Computed values

When a surface Hf atom (bonded to 6 O, and to N of the adsorbate; 1.5 Å below the adsorbate-free surface's top heavy atom; one of 2 alike) beside intact adsorbed SiH2(NHtBu)2 on hydroxylated monoclinic HfO2(-111), with 2.3 terminal OH and 2.3 bridging OH per nm² (coverage 0.76 per nm²) is calculated with PBEsol ΔSCF on r²SCAN+rVV10 geometries (remark: its lab check passed, but had no case like this; its calibration, in a metal, may not carry over; less sure for a transition metal in a compound), the binding energy E_b of the hafnium 4f7/2 level with respect to the vacuum level of the surface without adsorbates (calibrated to one measured line) is 20.92 eV.